- BiSe<sub>2</sub>Ti (P-6m2): GGA-PBEsol D(E) averaged from about 0.2 eV below to about 0.2 eV above E<sub>F</sub> 0.680 states/eV per atom, average band velocity magnitude at E<sub>F</sub> 4.139 10⁵ m/s, max. atomic spin moment m<sub>s</sub> 0.203 μB
- Ni<sub>2</sub>SnY<sub>2</sub>, (100) film, about 7 Å thick (on the ordered crystal's own axes), with Cu for the outermost Ni: BEEF-vdW vacuum work function 3.30 eV
- Al<sub>3</sub>Ge<sub>2</sub>NiY<sub>3</sub> (P31m), Ga<sub>Ge</sub>, 1 in 6: GGA-PBEsol energy of substitution 0.36 eV
- BiPt<sub>2</sub>Se<sub>3</sub> (R-3m), Va<sub>Bi</sub> (q = 0), 48-atom cell: r²SCAN+D3(BJ) D(E) averaged from about 0.4 eV below to about 0.4 eV above E<sub>F</sub> 0.383 states/eV per atom
- CuS<sub>2</sub> (copper disulfide) (R-3m), S<sub>Cu</sub> (q = 0), 24-atom cell: DFT-LDA D(E) averaged from about 0.4 eV below to about 0.4 eV above E<sub>F</sub> 0.362 states/eV per atom
- HfZr7N8O4 (Imm2): GGA-PBEsol (remark: doubtful: it relaxed to a cell whose proportions differ from the given one's by over 8%) m<sub>h</sub>* (harmonic average over directions) 0.601 m0, G<sub>H</sub> 39.29 GPa, Young's modulus (Voigt–Reuss–Hill average) 108.8 GPa, highest Gamma-point phonon wavenumber of the calculated cell 841.7 cm⁻¹, ΔH<sub>mix</sub> relative to Hf<sub>2</sub>N<sub>2</sub>O (I4/mmm) and Zr<sub>2</sub>N<sub>2</sub>O (I4/mmm) 0.277 meV/atom, ν<sub>VRH</sub> 0.385
- Cu<sub>2</sub>InSn(001) slab (Pmmn), 21.3 Å film: SOGGA vacuum work function 3.92 eV
- N5S5Cl (C2/c), C substituting for N (site 1 of 3), 1 in 20: rVV10 energy of substitution 1.91 eV
- Mo3ReS10Ta, W-for-Mo substitution (W_Mo) (site 3 of 3) in a sheet, 1/6 substitution: HSE VBM depth below vacuum 5.64 eV
- MnNa<sub>2</sub>S<sub>4</sub>Ti (P2/m), Cu<sub>Mn</sub>, 1 in 4: r²SCAN+rVV10 (remark: doubtful: it includes the strain energy of another functional's geometry) energy of substitution 2.22 eV
- NbGe2 (P6422): r²SCAN calculated bandgap 0.00 eV; vs experiment: band gap = 0 eV (CrSi2 type, metallic, no gap)
- AlB2-type VB2 (P6/mmm), Na substituting for V, 1 in 8: DFT-LDA (remark: doubtful: it includes the strain energy of another functional's geometry) energy of substitution 3.71 eV
- Se<sub>8</sub>SnTi<sub>2</sub>Zr (P2/m), sheet, 2 layers: r²SCAN+D3(BJ) energy of cleavage 0.38 J/m2
- La2RhAl4Ge2 (I4/mmm), (100) surface, 4.3 Å film: N12 (remark: doubtful: it includes the strain energy of another functional's geometry) surface energy γ 1.38 J/m2
- Co<sub>2</sub>Ir<sub>3</sub> (R-3m): GGA-PBEsol calculated bandgap 0.00 eV
- BaZnO2 (Pnma), (100) surface, 9.0 Å film: GGA-PBEsol surface energy γ 0.97 J/m2
- MgZn2Te3 (Cmc21): N12 (remark: doubtful: it includes the strain energy of another functional's geometry) E<sub>form</sub> -0.47 eV atom⁻¹
- chalcopyrite magnesium germanium phosphide, Si<sub>Mg</sub>, 1 in 8: r²SCAN+D3(BJ) energy of substitution 2.62 eV
- As<sub>2</sub>GaIn<sub>2</sub>Sb (Pmm2), Sn<sub>As</sub> (site 3 of 4), 1 in 8: r²SCAN lattice constant a 4.307 Å, length of lattice vector b 4.311 Å, unit-cell parameter c 18.81 Å, average distance from the impurity site to the 4 nearest atoms 2.774 Å, per-atom volume change ΔV/V<sub>0</sub> 1.728 %
- Pt7ZnSi2 (I4/mmm), Ni substituting for Pt (11-fold site), 1 in 21: SevenNet-l3i5 (machine-learned potential) energy of substitution 0.28 eV
- Ge<sub>4</sub>La<sub>3</sub>Pd<sub>4</sub> (C2/m), Si<sub>Ge</sub> (5-fold site), 1 in 12: r²SCAN D(E) averaged from about 0.4 eV below to about 0.4 eV above E<sub>F</sub> 0.611 states/eV per atom
- 2H-copper aluminum oxide (P6<sub>3</sub>/mmc), Pb<sub>Cu</sub>, 1 in 8: HSE energy of substitution 2.18 eV
- SrCuZn (P-62m): PET-OMat-S (machine-learned potential) mean atomic volume 22.7 Å³ per atom
- CdMgSTe (I2<sub>1</sub>2<sub>1</sub>2<sub>1</sub>), Va<sub>Mg</sub> (q = 0), 32-atom cell: SCAN+rVV10 (remark: doubtful) M<sub>tot</sub> per cell 0.082 μB
- CuPtZn<sub>3</sub>(001) slab (C2/c), 6.5 Å film: HISS calculated bandgap 0.00 eV
- Co4Ni (Immm), (010) surface, 5.2 Å film: HSE (remark: doubtful: the cells may be in different spin or electronic states, so their differences needn't come from the stated change) D(E) averaged from about 0.2 eV below to about 0.2 eV above E<sub>F</sub> 0.213 states/eV per atom, DOS spin polarization near E<sub>F</sub> 5.11 %, max. atomic spin moment m<sub>s</sub> 2.046 μB
- Zr4NbC5 (R-3m): HSE (remark: doubtful: it includes the strain energy of another functional's geometry) E<sub>form</sub> -0.96 eV atom⁻¹
- Ag<sub>12</sub>Au<sub>2</sub>In<sub>5</sub>(100) slab (C2/m), 13.1 Å film: GGA-PBEsol vacuum work function 4.25 eV
- CHfNb (Cm): GGA-PBEsol D(E) averaged from about 0.4 eV below to about 0.4 eV above E<sub>F</sub> 0.677 states/eV per atom, highest Gamma-point phonon wavenumber of the calculated cell 644.1 cm⁻¹
- Cu<sub>10</sub>MgSr (Pmmm), Va<sub>Cu</sub> (q = 0) (site 5 of 5), 24-atom cell: r²SCAN+SOC D(E) averaged from about 0.4 eV below to about 0.4 eV above E<sub>F</sub> 0.321 states/eV per atom
- Al<sub>2</sub>CuTe<sub>6</sub>Zn<sub>2</sub> (P1): PET-OMat-S (machine-learned potential) G<sub>H</sub> 13.93 GPa, Young's modulus (Voigt–Reuss–Hill average) 36.36 GPa, highest Gamma-point phonon wavenumber of the calculated cell 302.4 cm⁻¹, ΔH<sub>mix</sub> relative to Zn<sub>3</sub>Al<sub>2</sub>Te<sub>6</sub> (R3) and Cu<sub>3</sub>Al<sub>2</sub>Te<sub>6</sub> (R3) 10.1 meV/atom, ν<sub>VRH</sub> 0.306, longitudinal wave velocity of the polycrystalline aggregate 3.136 km/s
- Fe<sub>2</sub>Pd<sub>5</sub> (P-1), Al<sub>Fe</sub>, 1 in 8: HSE (remark: doubtful: the cells may be in different spin or electronic states, so their differences needn't come from the stated change) energy of substitution -1.76 eV